Simulation summary

low-density a-InGaZnO4 (ρ = 5.53 g/cm³), O atom (neighbours Ga at 1.82 Å (which has 4 O), Zn at 1.95 Å (4 O), Ga at 1.96 Å (3 O); 3.04 Å from the defect) at an O vacancy (charge 0; the missing O was bonded to 1 In and 2 Ga; nearest metals Ga at 1.5 Å, In at 1.7 Å, Ga at 2.5 Å, Zn at 3.3 Å and In at 3.4 Å)
functional: r2SCAN with a full core hole
remark: such values missed their lab check; a learned potential made the glass
change in oxygen K-edge X-ray absorption onset energy from that of the same atom without the defect: -0.82 eV
E_centroid(with defect) − E_centroid(without defect) for the same atom's O K-edge absorption: 0.39 eV

amorphous In-Ga-Zn oxide (In:Ga:Zn = 2:3:1), O atom (neighbours Ga at 1.88 Å (which has 4 O), Zn at 1.94 Å (4 O), In at 2.33 Å (5 O); 1.53 Å from the defect) at an O vacancy (charge +2; the missing O was bonded to 2 In, 1 Ga and 1 Zn; nearest metals Ga at 1.7 Å, Zn at 2.1 Å, In at 2.4 Å, In at 2.5 Å and In at 3.5 Å)
functional: r2SCAN with a full core hole
remark: such values missed their lab check; a learned potential made the glass; includes a lasting rearrangement of the glass
change in oxygen K-edge X-ray absorption onset energy from that of the same atom without the defect: -0.02 eV
E_centroid(with defect) − E_centroid(without defect) for the same atom's O K-edge absorption: -1.11 eV

amorphous Ga2O3, O atom (neighbours Ga at 1.75 Å (which has 3 O), Ga at 1.81 Å (4 O); 2.66 Å from the defect) at an O vacancy (charge +2; the missing O was bonded to 3 Ga; nearest metals Ga at 2.4 Å, Ga at 2.5 Å, Ga at 2.7 Å, Ga at 3.1 Å and Ga at 3.7 Å)
functional: r2SCAN with a full core hole
remark: such values missed their lab check; a learned potential made the glass; includes a lasting rearrangement of the glass
change in oxygen K-edge X-ray absorption onset energy from that of the same atom without the defect: -2.52 eV
E_centroid(with defect) − E_centroid(without defect) for the same atom's O K-edge absorption: -0.42 eV

amorphous In-Ga mixed oxide with a molar In-to-Ga ratio of 1:2, O atom (of a hydroxyl; neighbours Ga at 1.85 Å (which has 4 O), In at 2.20 Å (6 O); H at 1.003 Å; 1.0 Å from the defect) at interstitial H (charge +1; as a hydroxyl; nearest metals Ga at 2.4 Å, Ga at 2.5 Å, In at 2.6 Å, Ga at 2.9 Å and In at 3.3 Å)
functional: r2SCAN with half a core hole
remark: such values missed their lab check; a learned potential made the glass; includes a lasting rearrangement of the glass
change in oxygen K-edge X-ray absorption onset energy from that of the same atom without the defect: 0.81 eV
E_centroid(with defect) − E_centroid(without defect) for the same atom's O K-edge absorption: 0.86 eV

amorphous In-Ga-Zn oxide (In:Ga:Zn = 3:1:1), O atom (neighbours Ga at 1.87 Å (which has 4 O), In at 2.18 Å (5 O), In at 2.26 Å (3 O), In at 2.34 Å (6 O); 2.45 Å from the defect) at an O vacancy (charge 0; the missing O was bonded to 2 In and 1 Ga; nearest metals In at 1.4 Å, Ga at 1.8 Å, In at 2.9 Å, In at 3.3 Å and Zn at 3.5 Å)
functional: LAK with a full core hole on r2SCAN geometries
remark: such values missed their lab check; a learned potential made the glass; includes a lasting rearrangement of the glass
change in oxygen K-edge X-ray absorption onset energy from that of the same atom without the defect: 0.19 eV
E_centroid(with defect) − E_centroid(without defect) for the same atom's O K-edge absorption: -0.04 eV

amorphous In-Ga mixed oxide with a molar In-to-Ga ratio of 1:5, O atom (neighbours Ga at 1.78 Å (which has 5 O), Ga at 1.78 Å (4 O); 3.88 Å from the defect) at an O vacancy (charge 0; the missing O was bonded to 2 In and 2 Ga; nearest metals Ga at 1.0 Å, Ga at 2.2 Å, In at 2.2 Å, In at 2.8 Å and Ga at 3.2 Å)
functional: r2SCAN with a full core hole
remark: such values missed their lab check; a learned potential made the glass
change in oxygen K-edge X-ray absorption onset energy from that of the same atom without the defect: -1.29 eV
E_centroid(with defect) − E_centroid(without defect) for the same atom's O K-edge absorption: -0.24 eV

amorphous Ga-Zn mixed oxide with a molar Ga-to-Zn ratio of 1:5, O atom (neighbours Zn at 1.77 Å (which has 2 O), Zn at 1.91 Å (4 O), Zn at 1.92 Å (4 O); 3.07 Å from the defect) at an O vacancy (charge +2; the missing O was bonded to 1 Ga and 2 Zn; nearest metals Ga at 1.8 Å, Zn at 2.1 Å, Zn at 2.5 Å, Zn at 3.2 Å and Zn at 3.6 Å)
functional: r2SCAN with a full core hole
remark: such values missed their lab check; a learned potential made the glass
change in oxygen K-edge X-ray absorption onset energy from that of the same atom without the defect: -0.47 eV
E_centroid(with defect) − E_centroid(without defect) for the same atom's O K-edge absorption: 0.14 eV

amorphous In-Zn mixed oxide with a molar In-to-Zn ratio of 1:2, O atom (neighbours Zn at 1.97 Å (which has 4 O), Zn at 1.97 Å (5 O), In at 2.16 Å (5 O), In at 2.21 Å (5 O); 3.61 Å from the defect) at an O vacancy (charge +2; the missing O was bonded to 2 In and 2 Zn; nearest metals Zn at 2.1 Å, Zn at 2.3 Å, In at 2.4 Å, In at 2.4 Å and Zn at 2.8 Å)
functional: LAK with a full core hole on r2SCAN geometries
remark: such values missed their lab check; a learned potential made the glass; includes a lasting rearrangement of the glass
change in oxygen K-edge X-ray absorption onset energy from that of the same atom without the defect: -0.01 eV
E_centroid(with defect) − E_centroid(without defect) for the same atom's O K-edge absorption: 0.05 eV

amorphous In-Zn oxide (In:Zn = 2:1), O atom (neighbours In at 2.03 Å (which has 4 O), In at 2.05 Å (4 O), In at 2.17 Å (6 O); 2.59 Å from the defect) at an O vacancy (charge +2; the missing O was bonded to 4 In; nearest metals In at 2.4 Å, In at 2.5 Å, In at 2.5 Å, In at 2.7 Å and Zn at 3.5 Å)
functional: r2SCAN with half a core hole
remark: such values missed their lab check; a learned potential made the glass
change in oxygen K-edge X-ray absorption onset energy from that of the same atom without the defect: -0.31 eV
E_centroid(with defect) − E_centroid(without defect) for the same atom's O K-edge absorption: -0.12 eV

amorphous multicomponent oxide with In, Ga and Zn cations in a mole ratio of 2:1:2, O atom (of a hydroxyl; neighbours Ga at 2.00 Å (which has 5 O), In at 2.13 Å (5 O), In at 2.47 Å (5 O); H at 1.000 Å; 1.0 Å from the defect) at interstitial H (charge +1; as a hydroxyl; nearest metals Zn at 2.5 Å, Ga at 2.5 Å, Zn at 2.5 Å, In at 2.7 Å and In at 2.7 Å)
functional: r2SCAN with a full core hole
remark: such values missed their lab check; a learned potential made the glass; includes a lasting rearrangement of the glass
change in oxygen K-edge X-ray absorption onset energy from that of the same atom without the defect: 1.56 eV
E_centroid(with defect) − E_centroid(without defect) for the same atom's O K-edge absorption: 1.14 eV

amorphous In-Ga mixed oxide with a molar In-to-Ga ratio of 2:1, O atom (neighbours In at 2.08 Å (which has 5 O), In at 2.09 Å (5 O), In at 2.24 Å (6 O); 2.63 Å from the defect) at an O vacancy (charge +2; the missing O was bonded to 2 In and 1 Ga; nearest metals Ga at 2.1 Å, In at 2.3 Å, In at 2.4 Å, In at 3.4 Å and In at 3.6 Å)
functional: r2SCAN with a full core hole
remark: such values missed their lab check; a learned potential made the glass
change in oxygen K-edge X-ray absorption onset energy from that of the same atom without the defect: -1.03 eV
E_centroid(with defect) − E_centroid(without defect) for the same atom's O K-edge absorption: -0.35 eV

amorphous In-Zn mixed oxide with a molar In-to-Zn ratio of 1:5, O atom (neighbours Zn at 1.97 Å (which has 4 O), Zn at 1.98 Å (4 O), Zn at 2.00 Å (3 O), In at 2.14 Å (5 O); 3.66 Å from the defect) at an O vacancy (charge 0; the missing O was bonded to 1 In and 3 Zn; nearest metals Zn at 1.6 Å, Zn at 1.7 Å, In at 2.2 Å, Zn at 2.6 Å and Zn at 3.1 Å)
functional: r2SCAN with a full core hole
remark: such values missed their lab check; a learned potential made the glass
change in oxygen K-edge X-ray absorption onset energy from that of the same atom without the defect: 0.07 eV
E_centroid(with defect) − E_centroid(without defect) for the same atom's O K-edge absorption: 0.34 eV